Simulation summary

1. gas-phase dissociative ionization e⁻ + Sc(NH2)(NEtMe)2 → Sc(NEtMe)2⁺ (rearranged) + NH2 + 2 e⁻: r²SCAN-D4//ωB97X-D3(BJ) (remark: not checked against measurements) thermochemical reaction threshold ΔE(0 K) 8.92 eV